LaCu2P2 (lanthanum copper phosphide) in P4/nmm, (100)-oriented surface, thickness t = 8.4 Å; r2SCAN meta-GGA; work function: 3.9 eV
Hf6N5 (hafnium nitride) in C2/m, (110)-oriented surface, thickness t = 13.7 Å; r2SCAN meta-GGA; work function: 3.6 eV
Ti2NbIn intermetallic in P4/mmm, (110)-oriented surface, thickness t = 7.1 Å; HSE06 hybrid DFT; work function: 4.4 eV
LaAg2Sn2 intermetallic in I4/mmm, (100)-oriented surface, thickness t = 4.5 Å; r2SCAN meta-GGA; work function: 4.1 eV
iridium monoboride, (11-20) film, ~14 Å thick, outermost Ir replaced by Ru; r2SCAN meta-GGA; work function: 4.8 eV
Ba2Pt2Al intermetallic in R-3m, (10-11)-oriented surface, thickness t = 15.0 Å; MS0 (remark: doubtful: the cells may differ in a second way, such as a distortion that only some of them made, so their differences needn't come from the stated change); work function: 2.9 eV
FePt5Zn4 in P4/mmm, (101) surface, 11.1 Å film; optB88-vdW; work function: 4.1 eV
YbPb3 intermetallic, (111) film, ~8 Å thick, outermost Pb replaced by Pd; GGA-PBEsol; work function: 3.6 eV
MoPt5 in Cmmm, (010) surface, 11.8 Å film; TM; work function: 5.2 eV
D019 WIr3 (10-11) surface, thickness t = 6.4 Å; HSE06 hybrid DFT; work function: 4.8 eV
Y5PtS4 in I4/mmm, (100) surface, 3.9 Å film; HSE06 hybrid DFT; work function: 3.0 eV
Y3Pd2Sn3 intermetallic in P-62m, (10-10)-oriented surface, thickness t = 6.5 Å; r²SCAN+SOC; work function: 3.8 eV
V4FeGe3 (vanadium iron germanide) in I4/mcm, (101)-oriented surface, thickness t = 8.5 Å; GGA-PBEsol; work function: 4.5 eV
Y2PdGa intermetallic in P4/mmm, (110)-oriented surface, thickness t = 9.9 Å; HSE06 hybrid DFT; work function: 3.4 eV
Nb6Mn5Ru intermetallic in Immm, (001)-oriented surface, thickness t = 19.4 Å; GGA-PBEsol; work function: 4.4 eV
YRhNiB2C (100) surface in I-4m2, thickness t = 5.4 Å; TM; work function: 4.1 eV
Zr2MoRh intermetallic in Fm-3m, (110)-oriented surface, thickness t = 9.2 Å; HSE06 hybrid DFT; work function: 4.1 eV
Rh4InSn6 intermetallic in I-42m, (100)-oriented surface, thickness t = 10.3 Å; r2SCAN meta-GGA; work function: 4.5 eV
V4MoIr5 intermetallic in P4/mmm, (110)-oriented surface, thickness t = 3.9 Å; DFT-LDA; work function: 4.5 eV
Ti4O5 (titanium oxide) in I4/m, (001)-oriented surface, thickness t = 8.3 Å; r2SCAN meta-GGA; work function: 2.1 eV
Ag2AlTe3 (silver aluminum telluride) in Cc, (010)-oriented surface, thickness t = 19.9 Å; HSE06 hybrid DFT; work function: 5.7 eV
IrPdSi2 (iridium palladium silicide) in P21/m, (010)-oriented surface, thickness t = 3.5 Å; GGA-PBEsol; work function: 4.7 eV
Ba2Sr6Ca in C2/m, (110) surface, 10.8 Å film; optPBE-vdW; work function: 2.6 eV
KIrS2 (potassium iridium sulfide) in R-3m, (11-20)-oriented surface, thickness t = 5.6 Å; DFT-LDA; work function: 3.6 eV